First-principles data

Task: estimate the PBEsol result for PdKRbBr4 (space group #47) (+2.25% shear strain between [001] and [100]) (remark: without LO-TO splitting).
Answer: top optical phonon 257 cm-1

Q: What does r2SCAN give for Pb5SSe3Te (space group #107) (remark: without LO-TO splitting)?
A: The top optical phonon is 202 cm-1.

Q: What does r2SCAN give for AlNiCrTi (space group #216) (+2.4% uniaxial strain along [001], other dimensions held) (remark: without LO-TO splitting)?
A: The top optical phonon is 311 cm-1.

Q: What does PET-OMAD-S (machine-learned potential) give for B2NP (space group #115) (at 6 GPa) (remark: without LO-TO splitting)?
A: The top optical phonon is 921 cm-1.

Task: estimate the PBEsol result for Be2Si2P3As (space group #5) (remark: without LO-TO splitting).
Answer: top optical phonon 601 cm-1

Q: What does r2SCAN give for PbSrSO6 (space group #149) (remark: without LO-TO splitting)?
A: The top optical phonon is 713 cm-1.

Q: What does optB88-vdW give for Al2GaBAs4 (space group #156) (remark: without LO-TO splitting)?
A: The top optical phonon is 586 cm-1.

Q: What does MACE-MPA-0 (machine-learned potential) give for SnHgCu2S4 (space group #121) (+1.5% biaxial strain in the (001) plane) (remark: without LO-TO splitting)?
A: The top optical phonon is 311 cm-1.

Task: estimate the PBEsol result for HfGaZn (space group Imma) (remark: without LO-TO splitting).
Answer: top optical phonon 306 cm-1

Task: estimate the PET-OMat-S (machine-learned potential) result for Al8CoFeTi2 (space group #139) (remark: without LO-TO splitting).
Answer: top optical phonon 408 cm-1

Task: estimate the PBEsol result for AlCoIrHf (space group #216) (remark: without LO-TO splitting).
Answer: top optical phonon 284 cm-1

Q: What does PET-OMat-S (machine-learned potential) give for SnMn4Y2Si3 (space group #38) (remark: without LO-TO splitting)?
A: The top optical phonon is 384 cm-1.